## the reaction RuH(PF3)* → Ru(PF3)* + H* on Al-terminated RuAl(100)
harmonic transition-state theory on optB88-vdW//rev-vdW-DF2 results
remark: the same calculation in rev-vdW-DF2 missed its lab check on barriers
log10(k$_1$/s⁻¹), forward step, T = 200 °C: 4.8
log10(k$_1$/s⁻¹), forward step, T = 300 °C: 6.1
log10(k$_1$/s⁻¹), forward step, T = 400 °C: 7.1
log10 of the site-normalized backward rate constant in s⁻¹ at unit coverages, 300 °C: 9.2

## reaction MoH2Cp2* → MoH2(cyclo[CCHCHCHCH])(Cp)* + H* on Mo/N-terminated β-Mo2N(001)
harmonic transition-state theory on optB88-vdW//rev-vdW-DF2 results
remark: the same calculation in rev-vdW-DF2 missed its lab check on barriers; it probably has a faster way to split
log10(k$_1$/s⁻¹), forward step, T = 200 °C: 8.0
log10(k$_1$/s⁻¹), forward step, T = 300 °C: 8.8
log10(k$_1$/s⁻¹), forward step, T = 400 °C: 9.3
log10 of the site-normalized backward rate constant in s⁻¹ at unit coverages, 300 °C: 5.3
log10 of the reactive sticking coefficient at 300 °C: 0.0

## elementary step CH$_3$N(CH)CH$_2$* → CH$_3$NCH$_2$* + CH* on RhAl(110) with mixed Al/Rh termination
harmonic transition-state theory on r2SCAN+rVV10//rev-vdW-DF2 results
remark: the same calculation in rev-vdW-DF2 missed its lab check on barriers
log10(k$_1$/s⁻¹), forward step, T = 200 °C: -0.6
log10(k$_1$/s⁻¹), forward step, T = 300 °C: 1.7
log10(k$_1$/s⁻¹), forward step, T = 400 °C: 3.4
log10 of the site-normalized backward rate constant in s⁻¹ at unit coverages, 300 °C: 4.9

## reaction Al(iPr-amd)Cl* → AlCl* + iPr-amd* on Al/Ni-terminated NiAl(110), iPr-amd: N,N'-diisopropylacetamidinate
harmonic transition-state theory on optB88-vdW//rev-vdW-DF2 results
remark: the same calculation in rev-vdW-DF2 missed its lab check on barriers; the saddle has no imaginary mode on a rigid slab; DFT didn't follow the whole path
log10(k$_1$/s⁻¹), forward step, T = 200 °C: 0.1
log10(k$_1$/s⁻¹), forward step, T = 300 °C: 2.0
log10(k$_1$/s⁻¹), forward step, T = 400 °C: 3.3
log10 of the site-normalized backward rate constant in s⁻¹ at unit coverages, 300 °C: 7.9

## reaction Ru(C6H6)(chd)* → Ru(chd)* + C6H6* on Ru(0001) precovered with 10.1 H per nm², 1.59 nm² cell, chd: 1,3-cyclohexadiene
harmonic transition-state theory on RPBE//rev-vdW-DF2 results
remark: the search may have missed a lower arrangement of the layer; the path may rise further; only an estimate, as no saddle converged; may be too fast, as any rise to the separated fragments isn't counted; the reactant is unbound in this method, so this means little
log10(k$_1$/s⁻¹), forward step, T = 200 °C: 1.7
log10(k$_1$/s⁻¹), forward step, T = 300 °C: 3.5
log10(k$_1$/s⁻¹), forward step, T = 400 °C: 4.7

## the reaction Ni(EtCp)2* → Ni(cyclo[C(CHCH3)CHCHCHCH])(EtCp)* + H* on Ni(111)
harmonic transition-state theory on rev-vdW-DF2 results
remark: this method missed its lab check on barriers
log10(k$_1$/s⁻¹), forward step, T = 200 °C: 9.6
log10(k$_1$/s⁻¹), forward step, T = 300 °C: 10.2
log10(k$_1$/s⁻¹), forward step, T = 400 °C: 10.7
log10 of the site-normalized backward rate constant in s⁻¹ at unit coverages, 300 °C: -5.6
log10 of the reactive sticking coefficient at 300 °C: 0.0

## the reaction Ti(N(CH3)2)2Cl* + Al(CH3)2Cl2* → Ti(N(CH3)2)2(CH3)Cl* + Al(CH3)Cl2* on Al-terminated γ-TiAl(110)
harmonic transition-state theory on r2SCAN+rVV10//rev-vdW-DF2 results
remark: the same calculation in rev-vdW-DF2 missed its lab check on barriers; the energy of spin polarization is rev-vdW-DF2's; the program warned about an electronic state; close to its periodic image, so may depend on the cell's size; only an estimate, as no saddle converged; the slab's lower magnetic state isn't used
log10 of the site-normalized forward rate constant in s⁻¹ at unit coverages, 200 °C: -1.6
log10 of the site-normalized forward rate constant in s⁻¹ at unit coverages, 300 °C: 0.4
log10 of the site-normalized forward rate constant in s⁻¹ at unit coverages, 400 °C: 1.8
log10 of the site-normalized backward rate constant in s⁻¹ at unit coverages, 300 °C: 0.4

## surface reaction CHCC(ads) → CHC(ads) + C(ads) on Si-terminated PtSi(011) (lattice constants b < a < c)
harmonic transition-state theory on rev-vdW-DF2 results
remark: this method missed its lab check on barriers; the surface itself rearranges
log10(k$_1$/s⁻¹), forward step, T = 200 °C: -13.4
log10(k$_1$/s⁻¹), forward step, T = 300 °C: -8.9
log10(k$_1$/s⁻¹), forward step, T = 400 °C: -5.7
log10 of the site-normalized backward rate constant in s⁻¹ at unit coverages, 300 °C: 2.1